Computed values

Crystal, Case, Method, Remark, Arsenic 4p content of the orbital containing the added electron in the relaxed negative ion [%], Oxygen 2p content of the orbital containing the added electron in the relaxed negative ion [%], "r_rms (added-electron orbital, anion at its optimized geometry) [angstrom]"
gaseous As(OMe)3, name: trimethoxyarsine, ωB97M-V//ωB97X-D3(BJ), the ion is at best metastable, 71, 24, 1.8